DFT results

According to revPBE, HfMgO3 (space group No. 12) has an electron effective mass m* of 0.43 m0.
According to PBE+D3(BJ), GaLiNCl (space group No. 160) has an electron effective mass m* of 0.24 m0.
According to SCAN, a sheet of TiPt2S2Se4 (-1% uniaxial strain along a shortest lattice vector) (remark: doubtful: the k-points may have missed a band edge, or a crossing of bands) has an electron effective mass m* of 0.45 m0.
According to PBEsol, Mg3Pb2S4Se (space group No. 44) has an electron effective mass m* of 1.05 m0.
At the PBE+D3(BJ) level, ordered In0.5Ga0.5S (space group No. 187) shows an electron effective mass m* of 0.16 m0.
According to r²SCAN+rVV10, SnC3O8 (space group No. 5) has an electron effective mass m* of 0.70 m0.
According to LDA, ZrHfSc4Si2O14 (space group No. 8) has an electron effective mass m* of 2.16 m0.
At the r²SCAN+rVV10 level, Mo2S2SeTe (space group No. 156) shows an electron effective mass m* of 0.67 m0.
According to PBEsol, In2Ca2O5 (space group No. 15) has an electron effective mass m* of 0.22 m0.
At the PBE level, R-phase FeBiO3 (remark: doubtful) shows an electron effective mass m* of 8.86 m0.
At the LDA level, SnCdMg2O4 (space group No. 99) (remark: doubtful: the gap is so narrow that the bands may be inverted) shows an electron effective mass m* of 0.21 m0.
At the PBEsol level, Zn2HgBeTe4 (space group No. 121) shows an electron effective mass m* of 0.09 m0.
At the PBE level, cubic perovskite ZnRbF3 (biaxially strained by +2% in the (110) plane) shows an electron effective mass m* of 0.42 m0.
At the r²SCAN+rVV10 level, In2Sc2YN5 (space group No. 65) shows an electron effective mass m* of 0.17 m0.
At the PBE level, SnHfZn2O6 (space group No. 146) (uniaxial strain ε = -1.5% along [0001]) shows an electron effective mass m* of 0.28 m0.
According to PBE+D3(BJ), Si2GeN4 (space group No. 11) (uniaxial strain ε = +1% along [010]) has an electron effective mass m* of 0.42 m0.
According to PBEsol, 2H-SiC (space group P63mc) has an electron effective mass m* of 0.35 m0. In experiments on SiC (α, wurtzite, P63mc), the electron mass is 0.6 m_e.
According to r2SCAN, Ti2PbSrO6 (space group No. 123) (uniaxial strain ε = -1% along [001]) (remark: doubtful) has an electron effective mass m* of 0.68 m0.
According to PBE, In3Al2P5 (space group R3m) has an electron effective mass m* of 0.10 m0.
According to rSCAN, Ga2InScO6 (space group No. 146) has an electron effective mass m* of 0.31 m0.
At the r2SCAN level, SnBaF6 (space group No. 148) (biaxially strained by +0.75% in the (0001) plane) shows an electron effective mass m* of 0.64 m0.
According to PBE, AlGaIn2S6 (space group No. 187) (P = 1 GPa) has an electron effective mass m* of 0.11 m0.
According to PBEsol, OsSe2 (space group No. 58) (lattice parameters set to FeSe2 values) has an electron effective mass m* of 0.35 m0.
According to LDA (VWN), ordered WS0.5Se1.5 (space group No. 156) (uniaxial strain ε = -1.5% along [1-100]) (remark: doubtful) has an electron effective mass m* of 0.44 m0.
At the PBE level, ordered GaP0.5As0.5 (space group No. 115) shows an electron effective mass m* of 0.05 m0.
According to PBEsol, an isolated sheet of ZrSSe (strained +0.5% along both in-plane axes) has an electron effective mass m* of 0.41 m0.
At the WC level, Sb2FeGaO6 (space group No. 146) shows an electron effective mass m* of 6.29 m0.
According to r2SCAN, GaAlCu2O4 (space group No. 44) (biaxially strained by -0.5% in the (001) plane) has an electron effective mass m* of 0.58 m0.
According to PBEsol, ordered ZrS1.6Se0.4 (space group No. 164) (remark: doubtful: the gap is so narrow that the bands may be inverted) has an electron effective mass m* of 0.49 m0.
According to PBE+U, NiLiCsF6 (space group No. 216) has an electron effective mass m* of 3.26 m0.
According to mBJ, ScAuTi2O6 (space group I-42m) (remark: doubtful) has an electron effective mass m* of 1.88 m0.
According to r2SCAN, ordered Si2.5Ge0.5N4 (space group No. 9) (uniaxial strain ε = -2.4% along [100]) has an electron effective mass m* of 0.51 m0.